Computed values

DFT-PBEsol run on ordered Sr₀.₅Ca₀.₅Zr₀.₅Ti₀.₅O₃ [I4̄] (remark: doubtful: it includes the strain energy of another functional's geometry) finished: formation energy referenced to the I4/m phases of Sr₂ZrTiO₆ and Ca₂ZrTiO₆ = 2.121 meV per atom